DFT results

bare (0001) surface of α-Al$_{2}$O$_{3}$, O atom (in CHO2; bonded to C; accepting an H bond from O) of reacted HCOOH (split into CHO2 (on Al) and H (on O)), coverage 0.73 per nm² by r2SCAN ΔSCF on r2SCAN+rVV10 geometries (remark: not checked against measurements; other products may be lower) -> core-level O 1s binding-energy shift (relative to O bonded to C in gaseous HCOOH) -2.03 eV, initial-state part of the O 1s shift (relative to O bonded to C in gaseous HCOOH) -0.61 eV, final-state (screening) part of the O 1s shift (relative to O bonded to C in gaseous HCOOH) -1.42 eV
β-Si$_{3}$N$_{4}$(0001) with NH$_{2}$ and NH coverages of 6.0 and 6.0 nm⁻², band of the scissor of NH2 bonded to Si (one mode per cell) at the reacting site after the step N-H* + SiMe3Cl → N-SiMe2Cl* + CH4, 1.5 nm² cell by PBEsol (remark: such values missed their lab check in r2SCAN+rVV10; the product may have lower forms) -> harmonic wavenumber 1453 cm-1
methylated a-SiO$_{2}$ representing SiOCH, with surface densities of 2.8 nm⁻² for Si-CH$_{3}$ and 1.4 nm⁻² for OH, reaction Ru(PhEt)(Et-chd) → Ru(PhEt)* + Et-chd (Ru(PhEt)(Et-chd) = (1-ethyl-1,4-cyclohexadiene)(ethylbenzene)ruthenium), 1.45 nm² cell, gas at 10 Pa by transition-state theory on HSE06-D3(BJ)//r2SCAN+rVV10 (remark: r2SCAN+rVV10 missed its lab check on sticking probabilities; a lower path may exist; an upper limit; from a constrained structure, not a true saddle; one patch of a glass that a learned potential made; the slab may have a lower form; with estimated vibrations) -> Arrhenius activation energy of the reaction from the adsorbed state (250 °C) 1.81 eV, log10 of the rate constant of the reaction from the adsorbed state in s⁻¹ (250 °C) -5.4, log10 of the reaction probability per collision (250 °C) -15.3
reaction Ti(CH3CH(CH3)O)* → Ti* + CH3CH(CH3)O* on Al-terminated γ-TiAl(110) by harmonic transition-state theory on r2SCAN+rVV10//rev-vdW-DF2 (remark: the same calculation in rev-vdW-DF2 missed its lab check on barriers; the energy of spin polarization is rev-vdW-DF2's; the slab's lower magnetic state isn't used) -> log10 of the forward rate constant in s⁻¹ (200 °C) 0.3, log10 of the forward rate constant in s⁻¹ (300 °C) 2.5, log10 of the forward rate constant in s⁻¹ (400 °C) 4.0, log10 of the backward rate constant in s⁻¹ (300 °C, per site at unit coverages) 8.9
low-density amorphous structure of InGaZnO$_{4}$ at 4.75 grams per cubic centimetre, O atom (bonded to 1 Ga and 2 Zn at 1.77 to 1.96 Å), defect-free, quenched sample 7 by HSE06 on r2SCAN geometries (remark: such values missed their lab check; a learned potential made the glass) -> quadrupole coupling C_Q of ¹⁷O -4.61 MHz
Si(100)-(2×1), with one H on each dimer atom, etch step (*O)2(*SiH)SiF + HF(g) → (*O)2SiF2 + *SiH2 (HF breaking the Si-Si dimer bond; O inserted in two of its back bonds), 1.18 nm² cell by transition-state theory on RPBE//r2SCAN+rVV10 (remark: r2SCAN+rVV10 missed its lab check on barriers) -> log10 of the rate of crossing the barrier in s⁻¹ (from the gas at 1 Torr, per free site, 25 °C) -23.3, log10 of the rate of crossing the barrier in s⁻¹ (from the gas at 1 Torr, per free site, 250 °C) -12.1, log10 of the rate of crossing the barrier in s⁻¹ (from the gas at 1 Torr, per free site, 600 °C) -6.0
bare W(110), tetrakis(dimethylamido)hafnium adsorbed on a full inhibitor layer of trimethylamine (bound by NMe3 → C3H8N* + ½ H2; 3.4 per nm²), less one molecule per cell,, 1.48 nm² cell by r2SCAN+rVV10 (remark: not checked against measurements) -> molecular adsorption energy (negative if bound) -0.90 eV
gas-phase reaction MoH2Cp2 + Si(OSiH3)3 → MoHCp2 + SiH(OSiH3)3, second reactant: a molecular model of an E′ centre, which is a threefold Si with an unpaired electron; surface modeled: silica by ωB97X-D3(BJ) -> Mo-H distance (reacting bond in the first reactant) 1.67 Å, Mo-H Mayer bond order (reacting bond in the first reactant) 0.84, Hirshfeld charge on the Mo in the first reactant 0.35 e